Relaxed structures from a DFT study of the reaction O-WF4(OH)* + H2O → O-WF3(OH)2* + HF (co-reactant's ligand exchange; following O-H* + WF6 → O-WF5* + HF and then O-WF5* + H2O → O-WF4(OH)* + HF; the grafted W is bonded to one O of the surface) on α-cristobalite SiO2(101) with 4.9 single silanols per nm²

They can include metastable forms, forms that only their symmetry keeps from distorting, and reference structures, such as a clean host or a free molecule. Many lattices were held, and may come from another functional. Learned potentials proposed many of the starting structures, and made any amorphous part.

A slab (4 F, 18 H, 66 O, 32 Si and 1 W atoms), relaxed in r2SCAN+rVV10 with the first 40 atoms held:
121
Lattice="12.8567 0 0 -2.0524 12.6918 0 0 0 25" pbc="T T F"
H 7.08 2.814 6
H 3.353 5.987 6
H -0.375 9.16 6
H 8.755 12.333 6
H 1.73 0.184 6.474
H 10.859 3.357 6.474
H 7.132 6.53 6.474
H 3.405 9.703 6.474
O 5.86 1.102 7.332
O 2.133 4.275 7.332
O 11.262 7.448 7.332
O 7.535 10.621 7.332
Si 6.589 2.542 7.355
Si 2.862 5.715 7.355
Si -0.866 8.888 7.355
Si 8.264 12.061 7.355
Si 2.254 0.294 7.843
O 9.266 0.518 7.774
Si 11.383 3.467 7.843
O 5.539 3.691 7.774
Si 7.656 6.64 7.843
O 1.812 6.864 7.774
Si 3.929 9.813 7.843
O 10.942 10.037 7.774
O 0 2.816 7.898
O 9.129 5.989 7.898
O 5.402 9.162 7.898
O 1.675 12.335 7.898
Si 5.232 0.017 8.345
O 2.383 1.84 8.29
Si 1.505 3.19 8.345
O 11.512 5.013 8.29
Si 10.634 6.363 8.345
O 7.785 8.186 8.29
Si 6.907 9.536 8.345
O 4.058 11.358 8.29
O 7.806 2.577 8.414
O 4.078 5.75 8.414
O 0.351 8.923 8.414
O 9.48 12.096 8.414
Si 9.11 1.72 8.841
Si 5.379 4.889 8.849
O 10.406 2.683 8.863
O 6.677 5.852 8.867
Si 1.649 8.066 8.852
O 2.957 9.016 8.869
Si 10.781 11.238 8.852
O -0.773 12.193 8.865
O 5.266 0.645 9.832
O 1.57 3.854 9.811
O 10.598 7.038 9.824
O 6.887 10.155 9.832
O 8.966 1.102 10.324
O 5.214 4.259 10.327
O 1.426 7.498 10.348
O 10.596 10.657 10.348
O 0.181 2.146 11.203
Si 4.658 0.399 11.304
Si 0.932 3.577 11.261
O 9.217 5.404 11.301
Si 10.021 6.81 11.317
Si 6.329 9.981 11.331
O 1.881 11.646 11.325
O 5.557 8.568 11.48
O 3.612 1.58 11.649
O -0.113 4.755 11.606
O 5.311 11.193 11.672
Si 9.533 1.367 11.817
Si 5.742 4.462 11.844
O 9.022 7.981 11.817
Si -1.677 10.864 11.848
O 3.471 6.999 11.943
Si 1.991 7.637 11.858
O -0.215 10.2 11.989
O 10.987 0.72 12.062
O 9.678 2.948 12.098
O 7.217 3.838 12.074
O 5.884 6.036 12.171
O -1.514 12.43 12.209
Si 12.533 1.096 12.336
Si 8.755 4.247 12.331
O 2.142 9.183 12.317
O 7.58 10.115 12.337
O 5.851 0.499 12.397
O 2.099 3.607 12.381
O 11.255 6.794 12.36
Si 4.982 7.357 12.39
Si 1.307 10.568 12.394
Si -0.325 5.887 12.745
O 8.47 0.68 12.816
Si 3.407 2.736 12.769
O 4.704 3.706 12.827
O 0.987 6.831 12.842
Si 8.834 9.225 12.848
Si 5.148 12.385 12.753
O 10.163 10.139 12.87
O -0.127 1.774 13.803
O 8.942 4.758 13.871
O 1.44 11.246 13.86
O 5.13 7.656 13.973
H 0.761 1.705 14.184
O 3.042 2.085 14.212
H 9.855 4.85 14.186
O -0.73 5.179 14.155
O 5.008 11.758 14.238
H -0.318 4.333 14.366
H 4.595 8.329 14.43
O 8.465 8.797 14.369
H 3.582 1.361 14.548
H 1.88 10.775 14.576
H 8.147 7.845 14.653
H 7.838 5.864 14.751
H 6.55 6.773 14.843
H 7.376 9.549 15.039
O 7.463 6.665 15.165
F 3.917 9.583 15.284
O 6.569 10.021 15.507
W 5.098 10.965 15.92
F 3.471 11.85 16.29
F 5.988 12.399 16.656
F 4.936 10.187 17.595

A slab (4 F, 18 H, 66 O, 32 Si and 1 W atoms), relaxed in r2SCAN+rVV10 with the first 40 atoms held:
121
Lattice="12.8567 0 0 -2.0524 12.6918 0 0 0 25" pbc="T T F"
H 7.08 2.814 6
H 3.353 5.987 6
H -0.375 9.16 6
H 8.755 12.333 6
H 1.73 0.184 6.474
H 10.859 3.357 6.474
H 7.132 6.53 6.474
H 3.405 9.703 6.474
O 5.86 1.102 7.332
O 2.133 4.275 7.332
O 11.262 7.448 7.332
O 7.535 10.621 7.332
Si 6.589 2.542 7.355
Si 2.862 5.715 7.355
Si -0.866 8.888 7.355
Si 8.264 12.061 7.355
Si 2.254 0.294 7.843
O 9.266 0.518 7.774
Si 11.383 3.467 7.843
O 5.539 3.691 7.774
Si 7.656 6.64 7.843
O 1.812 6.864 7.774
Si 3.929 9.813 7.843
O 10.942 10.037 7.774
O 0 2.816 7.898
O 9.129 5.989 7.898
O 5.402 9.162 7.898
O 1.675 12.335 7.898
Si 5.232 0.017 8.345
O 2.383 1.84 8.29
Si 1.505 3.19 8.345
O 11.512 5.013 8.29
Si 10.634 6.363 8.345
O 7.785 8.186 8.29
Si 6.907 9.536 8.345
O 4.058 11.358 8.29
O 7.806 2.577 8.414
O 4.078 5.75 8.414
O 0.351 8.923 8.414
O 9.48 12.096 8.414
Si 9.113 1.724 8.848
Si 1.646 8.062 8.844
O 10.41 2.682 8.863
Si 5.376 4.888 8.856
O 6.676 5.851 8.865
O 2.953 9.018 8.871
Si 10.783 11.239 8.854
O -0.77 12.191 8.867
O 1.539 3.893 9.784
O 10.665 7.036 9.813
O 6.894 10.153 9.839
O 5.22 0.608 9.858
O 5.203 4.271 10.339
O 1.401 7.451 10.317
O 8.978 1.159 10.356
O 10.601 10.67 10.358
O 0.261 2.121 11.203
Si 0.932 3.596 11.239
O 9.222 5.36 11.194
Si 10.029 6.759 11.263
Si 6.295 9.944 11.322
Si 4.644 0.418 11.359
O 5.483 8.554 11.396
O 1.841 11.677 11.455
O -0.172 4.721 11.597
O 3.626 1.61 11.735
O 9.009 7.95 11.663
O 5.316 11.177 11.698
Si 1.965 7.582 11.823
Si 9.536 1.419 11.858
Si 5.725 4.491 11.861
O 3.439 6.942 11.925
Si -1.709 10.857 11.874
O 11.003 0.799 12.094
O 7.203 3.872 12.073
O -0.248 10.194 12.055
O 9.638 2.985 12.227
O 5.874 6.069 12.169
O 2.132 9.141 12.231
O 2.135 3.725 12.293
Si 8.729 4.315 12.337
O -1.564 12.41 12.281
O 5.869 0.482 12.425
Si 12.56 1.131 12.367
O 11.201 6.755 12.374
Si 4.938 7.366 12.367
O 7.522 10.004 12.377
Si 1.291 10.506 12.424
Si -0.362 5.852 12.743
Si 8.82 9.124 12.75
O 8.493 0.662 12.831
Si 3.373 2.814 12.812
O 0.94 6.815 12.814
Si 5.17 12.377 12.769
O 4.703 3.743 12.863
O 10.11 10.081 12.85
O -0.067 1.852 13.804
O 8.909 5.031 13.792
O 5.066 7.766 13.922
O 1.484 10.94 13.988
H 0.86 1.912 14.11
O 2.843 2.287 14.228
H 9.799 4.981 14.172
O -0.731 5.153 14.163
O 8.479 8.476 14.228
H -0.374 4.271 14.331
H 8.518 7.512 14.305
O 5.066 11.746 14.272
H 4.449 8.373 14.351
H 2.105 10.39 14.488
H 3.245 1.595 14.839
H 7.249 9.178 14.958
H 1.351 12.307 15.181
F 3.818 9.737 15.358
O 6.537 9.772 15.363
O 3.487 0.386 15.772
W 5.256 10.899 15.912
H 4.338 0.262 16.212
F 3.876 12.018 16.569
F 6.439 12.149 16.562
F 5.136 10.068 17.565

A slab (4 F, 18 H, 66 O, 32 Si and 1 W atoms), relaxed in r2SCAN+rVV10 with the first 40 atoms held:
121
Lattice="12.8567 0 0 -2.0524 12.6918 0 0 0 25" pbc="T T F"
H 7.08 2.814 6
H 3.353 5.987 6
H -0.375 9.16 6
H 8.755 12.333 6
H 1.73 0.184 6.474
H 10.859 3.357 6.474
H 7.132 6.53 6.474
H 3.405 9.703 6.474
O 5.86 1.102 7.332
O 2.133 4.275 7.332
O 11.262 7.448 7.332
O 7.535 10.621 7.332
Si 6.589 2.542 7.355
Si 2.862 5.715 7.355
Si -0.866 8.888 7.355
Si 8.264 12.061 7.355
Si 2.254 0.294 7.843
O 9.266 0.518 7.774
Si 11.383 3.467 7.843
O 5.539 3.691 7.774
Si 7.656 6.64 7.843
O 1.812 6.864 7.774
Si 3.929 9.813 7.843
O 10.942 10.037 7.774
O 0 2.816 7.898
O 9.129 5.989 7.898
O 5.402 9.162 7.898
O 1.675 12.335 7.898
Si 5.232 0.017 8.345
O 2.383 1.84 8.29
Si 1.505 3.19 8.345
O 11.512 5.013 8.29
Si 10.634 6.363 8.345
O 7.785 8.186 8.29
Si 6.907 9.536 8.345
O 4.058 11.358 8.29
O 7.806 2.577 8.414
O 4.078 5.75 8.414
O 0.351 8.923 8.414
O 9.48 12.096 8.414
Si 9.11 1.72 8.842
Si 5.378 4.89 8.848
O 10.406 2.683 8.864
O 6.678 5.85 8.867
Si 1.649 8.064 8.854
O 2.955 9.018 8.868
Si 10.781 11.238 8.852
O -0.773 12.194 8.866
O 5.26 0.632 9.839
O 1.563 3.85 9.813
O 10.598 7.036 9.824
O 6.909 10.173 9.824
O 8.959 1.115 10.33
O 5.207 4.263 10.328
O 1.431 7.482 10.345
O 10.591 10.662 10.348
O 0.155 2.147 11.203
Si 4.636 0.394 11.307
Si 0.912 3.576 11.258
O 9.208 5.392 11.287
Si 10.007 6.803 11.308
O 5.504 8.558 11.35
Si 6.293 9.967 11.298
O 1.824 11.66 11.33
O 3.611 1.597 11.643
O -0.134 4.756 11.597
O 5.287 11.191 11.631
Si 9.502 1.366 11.833
Si 5.716 4.483 11.849
O 8.996 7.967 11.797
Si 1.982 7.636 11.862
Si -1.709 10.869 11.858
O 3.46 7.002 11.978
O -0.254 10.203 12.029
O 10.959 0.73 12.086
O 9.639 2.946 12.141
O 7.188 3.853 12.096
O 5.866 6.055 12.17
O -1.548 12.435 12.225
Si 12.508 1.106 12.345
Si 8.727 4.257 12.331
O 2.113 9.19 12.287
O 5.819 0.465 12.416
O 2.073 3.605 12.384
O 11.228 6.79 12.364
Si 4.981 7.399 12.361
O 7.508 10.058 12.355
Si 1.278 10.568 12.403
Si -0.343 5.887 12.739
Si 5.125 12.351 12.744
O 8.435 0.662 12.814
Si 3.389 2.745 12.767
O 4.674 3.73 12.831
O 0.964 6.834 12.838
Si 8.796 9.205 12.832
O 10.102 10.149 12.856
O -0.143 1.796 13.806
O 8.921 4.815 13.865
O 5.144 7.912 13.88
O 1.443 11.21 13.882
O -0.756 5.17 14.145
H 0.75 1.735 14.176
O 3.025 2.084 14.206
H 9.843 4.918 14.154
O 5.015 11.677 14.212
H -0.363 4.308 14.332
H 5.717 7.369 14.446
O 8.481 8.761 14.366
H 3.555 1.345 14.529
H 1.955 10.722 14.54
H 8.146 7.863 14.605
H 7.786 5.78 14.751
H 7.167 9.566 15.129
O 7.278 6.519 15.157
F 3.615 9.838 15.497
O 6.382 9.904 15.64
W 4.991 11.029 15.957
H 7.29 6.369 16.109
F 3.593 12.252 16.278
F 6.103 12.377 16.579
F 4.796 10.421 17.7

A slab (4 F, 18 H, 66 O, 32 Si and 1 W atoms), relaxed in r2SCAN+rVV10 with the first 40 atoms held:
121
Lattice="12.8567 0 0 -2.0524 12.6918 0 0 0 25" pbc="T T F"
H 7.08 2.814 6
H 3.353 5.987 6
H -0.375 9.16 6
H 8.755 12.333 6
H 1.73 0.184 6.474
H 10.859 3.357 6.474
H 7.132 6.53 6.474
H 3.405 9.703 6.474
O 5.86 1.102 7.332
O 2.133 4.275 7.332
O 11.262 7.448 7.332
O 7.535 10.621 7.332
Si 6.589 2.542 7.355
Si 2.862 5.715 7.355
Si -0.866 8.888 7.355
Si 8.264 12.061 7.355
Si 2.254 0.294 7.843
O 9.266 0.518 7.774
Si 11.383 3.467 7.843
O 5.539 3.691 7.774
Si 7.656 6.64 7.843
O 1.812 6.864 7.774
Si 3.929 9.813 7.843
O 10.942 10.037 7.774
O 0 2.816 7.898
O 9.129 5.989 7.898
O 5.402 9.162 7.898
O 1.675 12.335 7.898
Si 5.232 0.017 8.345
O 2.383 1.84 8.29
Si 1.505 3.19 8.345
O 11.512 5.013 8.29
Si 10.634 6.363 8.345
O 7.785 8.186 8.29
Si 6.907 9.536 8.345
O 4.058 11.358 8.29
O 7.806 2.577 8.414
O 4.078 5.75 8.414
O 0.351 8.923 8.414
O 9.48 12.096 8.414
Si 9.11 1.72 8.841
Si 5.379 4.89 8.848
O 10.406 2.682 8.864
O 6.677 5.853 8.868
Si 1.649 8.066 8.851
O 2.957 9.017 8.87
Si 10.782 11.238 8.852
O -0.772 12.194 8.866
O 5.267 0.643 9.833
O 1.568 3.855 9.811
O 10.6 7.038 9.823
O 6.887 10.155 9.833
O 8.962 1.1 10.323
O 5.212 4.26 10.327
O 1.427 7.497 10.346
O 10.598 10.653 10.346
O 0.187 2.143 11.205
Si 4.663 0.395 11.307
Si 0.935 3.576 11.263
O 9.226 5.399 11.301
Si 10.026 6.807 11.316
Si 6.334 9.976 11.334
O 1.889 11.641 11.325
O 5.564 8.561 11.479
O -0.111 4.751 11.615
O 3.616 1.573 11.655
O 5.314 11.184 11.684
Si 9.536 1.362 11.813
Si 5.745 4.458 11.842
O 9.024 7.976 11.813
Si -1.671 10.859 11.845
O 3.476 6.994 11.936
Si 1.997 7.634 11.855
O 10.99 0.712 12.047
O -0.209 10.196 11.986
O 9.682 2.942 12.098
O 7.221 3.833 12.064
O 5.887 6.031 12.178
O -1.51 12.425 12.204
Si 12.534 1.089 12.332
Si 8.758 4.241 12.328
O 2.149 9.179 12.315
O 7.585 10.109 12.339
O 5.857 0.493 12.401
O 2.107 3.607 12.377
O 11.26 6.796 12.356
Si 4.985 7.353 12.39
Si 1.312 10.563 12.394
Si -0.322 5.89 12.748
O 8.477 0.675 12.816
Si 3.41 2.734 12.77
O 4.71 3.7 12.827
O 0.994 6.829 12.841
Si 8.841 9.219 12.845
Si 5.155 12.381 12.759
O 10.169 10.134 12.867
O -0.139 1.757 13.803
O 8.938 4.751 13.87
O 1.44 11.235 13.864
O 5.124 7.655 13.973
H 0.746 1.693 14.19
O 3.038 2.09 14.215
H 9.85 4.839 14.19
O -0.736 5.201 14.164
O 5.02 11.764 14.25
H -0.289 4.386 14.419
H 4.593 8.334 14.426
O 8.48 8.786 14.367
H 3.571 1.363 14.556
H 8.154 7.837 14.649
H 1.916 10.776 14.564
H 7.833 5.859 14.746
H 6.549 6.773 14.839
H 7.395 9.538 15.032
O 7.462 6.661 15.161
F 3.927 9.596 15.291
O 6.586 10.011 15.495
W 5.127 10.964 15.928
F 3.516 11.865 16.326
F 6.046 12.38 16.664
F 4.975 10.174 17.598

A slab (3 F, 17 H, 66 O, 32 Si and 1 W atoms), relaxed in r2SCAN+rVV10 with the first 40 atoms held:
119
Lattice="12.8567 0 0 -2.0524 12.6918 0 0 0 25" pbc="T T F"
H 7.08 2.814 6
H 3.353 5.987 6
H -0.375 9.16 6
H 8.755 12.333 6
H 1.73 0.184 6.474
H 10.859 3.357 6.474
H 7.132 6.53 6.474
H 3.405 9.703 6.474
O 5.86 1.102 7.332
O 2.133 4.275 7.332
O 11.262 7.448 7.332
O 7.535 10.621 7.332
Si 6.589 2.542 7.355
Si 2.862 5.715 7.355
Si -0.866 8.888 7.355
Si 8.264 12.061 7.355
Si 2.254 0.294 7.843
O 9.266 0.518 7.774
Si 11.383 3.467 7.843
O 5.539 3.691 7.774
Si 7.656 6.64 7.843
O 1.812 6.864 7.774
Si 3.929 9.813 7.843
O 10.942 10.037 7.774
O 0 2.816 7.898
O 9.129 5.989 7.898
O 5.402 9.162 7.898
O 1.675 12.335 7.898
Si 5.232 0.017 8.345
O 2.383 1.84 8.29
Si 1.505 3.19 8.345
O 11.512 5.013 8.29
Si 10.634 6.363 8.345
O 7.785 8.186 8.29
Si 6.907 9.536 8.345
O 4.058 11.358 8.29
O 7.806 2.577 8.414
O 4.078 5.75 8.414
O 0.351 8.923 8.414
O 9.48 12.096 8.414
Si 9.11 1.723 8.844
Si 1.646 8.063 8.848
O 10.41 2.679 8.863
Si 5.379 4.892 8.851
O 6.678 5.852 8.864
O 2.952 9.018 8.87
Si 10.779 11.238 8.853
O -0.77 12.189 8.868
O 1.565 3.831 9.824
O 10.642 7.043 9.812
O 6.911 10.157 9.832
O 5.251 0.603 9.852
O 8.946 1.152 10.342
O 5.211 4.285 10.338
O 1.401 7.466 10.327
O 10.57 10.677 10.356
O 0.183 2.1 11.213
O 9.219 5.368 11.205
Si 4.644 0.405 11.331
Si 0.92 3.541 11.269
Si 10.014 6.775 11.272
Si 6.284 9.971 11.306
O 5.46 8.585 11.375
O 1.802 11.685 11.421
O 3.631 1.623 11.643
O -0.138 4.71 11.612
O 5.315 11.227 11.621
O 8.995 7.953 11.702
Si 9.488 1.409 11.846
Si 1.952 7.606 11.84
Si 5.735 4.533 11.852
O 3.43 6.977 11.944
Si -1.751 10.842 11.876
O -0.286 10.181 12.023
O 10.94 0.744 12.068
O 7.2 3.897 12.091
O 9.636 2.977 12.194
O 5.863 6.107 12.167
Si 8.738 4.313 12.342
O 2.084 9.164 12.264
O -1.592 12.397 12.298
O 5.82 0.462 12.444
Si 12.484 1.09 12.357
O 2.07 3.563 12.409
O 11.21 6.753 12.359
Si 4.933 7.413 12.376
O 7.493 10.021 12.378
Si 1.242 10.53 12.406
Si -0.361 5.852 12.742
O 8.429 0.699 12.827
Si 3.432 2.771 12.772
O 4.689 3.78 12.837
O 0.94 6.814 12.825
Si 8.772 9.129 12.795
Si 5.144 12.361 12.764
O 10.075 10.084 12.862
O -0.196 1.808 13.812
O 8.93 4.992 13.809
O 5.066 7.836 13.917
O 1.433 10.94 13.975
O 3.178 2.062 14.22
H 9.827 4.972 14.171
O -0.74 5.149 14.159
O 5.053 11.658 14.205
H 0.654 1.691 14.253
H -0.41 4.254 14.309
O 8.416 8.528 14.271
H 1.431 11.855 14.275
H 8.492 7.574 14.395
H 4.414 8.424 14.351
H 3.885 2.08 14.871
H 2.697 9.974 14.907
H 6.846 9.293 15.187
O 3.562 9.648 15.236
O 6.202 9.797 15.726
W 4.789 10.93 15.915
F 3.247 12.04 16.007
F 5.718 12.385 16.623
F 4.478 10.409 17.668

A slab (3 F, 17 H, 66 O, 32 Si and 1 W atoms), relaxed in r2SCAN+rVV10 with the first 40 atoms held:
119
Lattice="12.8567 0 0 -2.0524 12.6918 0 0 0 25" pbc="T T F"
H 7.08 2.814 6
H 3.353 5.987 6
H -0.375 9.16 6
H 8.755 12.333 6
H 1.73 0.184 6.474
H 10.859 3.357 6.474
H 7.132 6.53 6.474
H 3.405 9.703 6.474
O 5.86 1.102 7.332
O 2.133 4.275 7.332
O 11.262 7.448 7.332
O 7.535 10.621 7.332
Si 6.589 2.542 7.355
Si 2.862 5.715 7.355
Si -0.866 8.888 7.355
Si 8.264 12.061 7.355
Si 2.254 0.294 7.843
O 9.266 0.518 7.774
Si 11.383 3.467 7.843
O 5.539 3.691 7.774
Si 7.656 6.64 7.843
O 1.812 6.864 7.774
Si 3.929 9.813 7.843
O 10.942 10.037 7.774
O 0 2.816 7.898
O 9.129 5.989 7.898
O 5.402 9.162 7.898
O 1.675 12.335 7.898
Si 5.232 0.017 8.345
O 2.383 1.84 8.29
Si 1.505 3.19 8.345
O 11.512 5.013 8.29
Si 10.634 6.363 8.345
O 7.785 8.186 8.29
Si 6.907 9.536 8.345
O 4.058 11.358 8.29
O 7.806 2.577 8.414
O 4.078 5.75 8.414
O 0.351 8.923 8.414
O 9.48 12.096 8.414
Si 9.11 1.724 8.846
Si 1.645 8.064 8.848
O 10.41 2.68 8.864
Si 5.378 4.89 8.853
O 6.678 5.85 8.865
O 2.955 9.014 8.87
Si 10.782 11.238 8.854
O -0.772 12.193 8.866
O 5.261 0.623 9.844
O 1.558 3.844 9.816
O 10.645 7.031 9.818
O 6.899 10.155 9.837
O 8.954 1.154 10.348
O 5.199 4.287 10.341
O 1.388 7.476 10.328
O 10.593 10.664 10.355
O 0.178 2.11 11.203
O 9.218 5.347 11.205
Si 4.63 0.368 11.306
Si 0.913 3.552 11.259
Si 10.016 6.753 11.273
Si 6.289 9.928 11.313
O 1.826 11.628 11.314
O 5.496 8.524 11.367
O -0.148 4.717 11.606
O 3.601 1.564 11.651
O 8.993 7.933 11.695
O 5.289 11.148 11.679
Si 1.948 7.609 11.838
Si 9.487 1.398 11.859
Si 5.707 4.49 11.868
O 3.42 6.96 11.92
Si -1.725 10.845 11.875
O 10.944 0.757 12.1
O 7.186 3.875 12.084
O -0.259 10.2 12.056
O 9.61 2.962 12.232
O 5.827 6.055 12.233
Si 8.716 4.304 12.346
O 2.107 9.158 12.278
O -1.595 12.403 12.278
O 5.808 0.427 12.423
Si 12.498 1.101 12.36
O 2.077 3.589 12.381
O 11.2 6.743 12.372
Si 4.917 7.381 12.374
O 7.504 9.999 12.378
Si 1.282 10.546 12.402
Si -0.36 5.85 12.746
O 8.426 0.651 12.819
Si 3.387 2.722 12.768
O 4.676 3.696 12.832
O 0.935 6.819 12.826
Si 8.797 9.118 12.776
Si 5.124 12.339 12.756
O 10.094 10.073 12.85
O -0.143 1.817 13.809
O 8.898 5.006 13.806
O 5.019 7.846 13.909
O 1.478 11.164 13.886
H 0.754 1.76 14.174
O 3.01 2.062 14.206
H 9.791 4.973 14.178
O -0.725 5.142 14.164
H -0.396 4.245 14.307
H 4.423 8.518 14.288
O 8.456 8.51 14.263
O 5.025 11.701 14.254
H 8.483 7.549 14.361
H 3.531 1.317 14.528
H 2.14 10.73 14.452
H 7.114 9.283 15.083
O 3.613 9.743 15.322
O 6.406 9.82 15.523
W 5.044 10.94 15.941
H 3.192 9.232 16.025
F 3.683 12.156 16.4
F 6.18 12.141 16.776
F 4.735 10.108 17.584

A slab (3 F, 17 H, 66 O, 32 Si and 1 W atoms), relaxed in r2SCAN+rVV10 with the first 40 atoms held:
119
Lattice="12.8567 0 0 -2.0524 12.6918 0 0 0 25" pbc="T T F"
H 7.08 2.814 6
H 3.353 5.987 6
H -0.375 9.16 6
H 8.755 12.333 6
H 1.73 0.184 6.474
H 10.859 3.357 6.474
H 7.132 6.53 6.474
H 3.405 9.703 6.474
O 5.86 1.102 7.332
O 2.133 4.275 7.332
O 11.262 7.448 7.332
O 7.535 10.621 7.332
Si 6.589 2.542 7.355
Si 2.862 5.715 7.355
Si -0.866 8.888 7.355
Si 8.264 12.061 7.355
Si 2.254 0.294 7.843
O 9.266 0.518 7.774
Si 11.383 3.467 7.843
O 5.539 3.691 7.774
Si 7.656 6.64 7.843
O 1.812 6.864 7.774
Si 3.929 9.813 7.843
O 10.942 10.037 7.774
O 0 2.816 7.898
O 9.129 5.989 7.898
O 5.402 9.162 7.898
O 1.675 12.335 7.898
Si 5.232 0.017 8.345
O 2.383 1.84 8.29
Si 1.505 3.19 8.345
O 11.512 5.013 8.29
Si 10.634 6.363 8.345
O 7.785 8.186 8.29
Si 6.907 9.536 8.345
O 4.058 11.358 8.29
O 7.806 2.577 8.414
O 4.078 5.75 8.414
O 0.351 8.923 8.414
O 9.48 12.096 8.414
Si 9.111 1.724 8.846
Si 1.646 8.064 8.85
O 10.41 2.681 8.864
Si 5.378 4.89 8.853
O 6.678 5.85 8.865
O 2.955 9.015 8.869
Si 10.781 11.238 8.853
O -0.772 12.192 8.867
O 5.264 0.625 9.842
O 1.555 3.844 9.816
O 10.643 7.033 9.817
O 6.897 10.152 9.838
O 8.957 1.15 10.346
O 5.203 4.277 10.337
O 1.397 7.488 10.337
O 10.583 10.665 10.352
O 0.175 2.115 11.207
O 9.208 5.356 11.206
Si 4.635 0.376 11.306
Si 0.911 3.556 11.26
Si 10.01 6.759 11.272
Si 6.287 9.944 11.316
O 1.829 11.636 11.318
O 5.493 8.541 11.391
O 3.602 1.572 11.642
O -0.148 4.723 11.607
O 8.99 7.942 11.694
O 5.297 11.172 11.671
Si 9.487 1.401 11.856
Si 5.708 4.488 11.863
O 3.419 6.975 11.943
Si 1.947 7.622 11.852
Si -1.726 10.847 11.868
O -0.261 10.199 12.031
O 10.944 0.757 12.102
O 7.185 3.873 12.093
O 9.617 2.968 12.215
O 5.833 6.058 12.204
Si 8.717 4.305 12.344
O 2.1 9.17 12.303
O -1.594 12.405 12.273
O 5.808 0.441 12.425
Si 12.497 1.101 12.361
O 2.075 3.594 12.382
O 11.193 6.746 12.372
Si 4.924 7.38 12.382
O 7.509 10.018 12.375
Si 1.273 10.558 12.4
Si -0.365 5.857 12.745
O 8.423 0.671 12.822
Si 3.387 2.726 12.762
O 4.673 3.704 12.83
O 0.928 6.827 12.828
Si 8.796 9.13 12.771
Si 5.124 12.348 12.767
O 10.099 10.075 12.851
O -0.141 1.809 13.814
O 8.908 4.994 13.809
O 5.052 7.809 13.927
O 1.433 11.211 13.876
H 0.759 1.759 14.169
O 3.014 2.052 14.196
H 9.812 4.982 14.158
O -0.738 5.147 14.162
H -0.389 4.26 14.315
H 4.413 8.416 14.331
O 8.444 8.522 14.258
O 5.027 11.711 14.252
H 8.486 7.562 14.363
H 3.499 1.267 14.476
H 1.994 10.75 14.514
H 7.132 9.272 15.056
F 3.662 9.738 15.208
O 6.438 9.824 15.511
W 5.046 10.894 15.93
F 3.568 11.989 16.379
O 6.094 12.173 16.787
H 7.762 0.25 17.224
F 4.699 9.955 17.5

A slab (3 F, 17 H, 66 O, 32 Si and 1 W atoms), relaxed in r2SCAN+rVV10 with the first 40 atoms held:
119
Lattice="12.8567 0 0 -2.0524 12.6918 0 0 0 25" pbc="T T F"
H 7.08 2.814 6
H 3.353 5.987 6
H -0.375 9.16 6
H 8.755 12.333 6
H 1.73 0.184 6.474
H 10.859 3.357 6.474
H 7.132 6.53 6.474
H 3.405 9.703 6.474
O 5.86 1.102 7.332
O 2.133 4.275 7.332
O 11.262 7.448 7.332
O 7.535 10.621 7.332
Si 6.589 2.542 7.355
Si 2.862 5.715 7.355
Si -0.866 8.888 7.355
Si 8.264 12.061 7.355
Si 2.254 0.294 7.843
O 9.266 0.518 7.774
Si 11.383 3.467 7.843
O 5.539 3.691 7.774
Si 7.656 6.64 7.843
O 1.812 6.864 7.774
Si 3.929 9.813 7.843
O 10.942 10.037 7.774
O 0 2.816 7.898
O 9.129 5.989 7.898
O 5.402 9.162 7.898
O 1.675 12.335 7.898
Si 5.232 0.017 8.345
O 2.383 1.84 8.29
Si 1.505 3.19 8.345
O 11.512 5.013 8.29
Si 10.634 6.363 8.345
O 7.785 8.186 8.29
Si 6.907 9.536 8.345
O 4.058 11.358 8.29
O 7.806 2.577 8.414
O 4.078 5.75 8.414
O 0.351 8.923 8.414
O 9.48 12.096 8.414
Si 9.111 1.723 8.846
Si 1.647 8.065 8.849
O 10.409 2.68 8.864
Si 5.378 4.89 8.853
O 6.677 5.852 8.866
O 2.956 9.015 8.87
Si 10.781 11.237 8.853
O -0.772 12.192 8.867
O 5.265 0.626 9.842
O 1.554 3.842 9.818
O 10.644 7.036 9.815
O 6.894 10.154 9.837
O 8.958 1.145 10.344
O 5.204 4.277 10.337
O 1.399 7.486 10.334
O 10.586 10.659 10.35
O 0.175 2.117 11.218
O 9.219 5.355 11.209
Si 4.638 0.377 11.307
Si 0.914 3.557 11.266
Si 10.016 6.76 11.272
Si 6.293 9.945 11.319
O 1.835 11.636 11.318
O 5.505 8.539 11.396
O 3.605 1.572 11.644
O -0.14 4.727 11.617
O 8.993 7.938 11.7
O 5.299 11.168 11.683
Si 1.958 7.623 11.845
Si 9.493 1.397 11.852
Si 5.716 4.486 11.861
O 3.429 6.973 11.93
Si -1.717 10.842 11.864
O -0.252 10.194 12.026
O 10.947 0.747 12.098
O 7.194 3.871 12.087
O 9.626 2.964 12.207
O 5.842 6.055 12.205
Si 8.726 4.299 12.341
O 2.114 9.171 12.293
O -1.586 12.4 12.262
O 5.813 0.444 12.424
Si 12.499 1.093 12.363
O 2.083 3.594 12.384
O 11.204 6.755 12.367
Si 4.932 7.376 12.381
O 7.521 10.023 12.372
Si 1.281 10.555 12.397
Si -0.356 5.868 12.747
O 8.428 0.672 12.821
Si 3.394 2.726 12.764
O 4.682 3.702 12.829
O 0.942 6.831 12.828
Si 8.804 9.132 12.771
Si 5.128 12.351 12.772
O 10.11 10.07 12.851
O -0.142 1.783 13.823
O 8.918 4.982 13.81
O 5.047 7.798 13.929
O 1.438 11.198 13.877
H 0.757 1.733 14.179
O 3.026 2.059 14.203
H 9.822 4.972 14.157
O -0.741 5.179 14.171
H 4.412 8.415 14.324
O 8.445 8.532 14.261
O 5.028 11.729 14.262
H -0.344 4.325 14.376
H 8.489 7.573 14.375
H 3.528 1.291 14.497
H 2.015 10.742 14.505
H 7.146 9.277 15.045
F 3.663 9.745 15.184
O 6.441 9.823 15.493
W 5.05 10.887 15.928
F 3.577 11.978 16.402
O 6.099 12.151 16.807
H 7.761 0.216 17.259
F 4.702 9.918 17.48
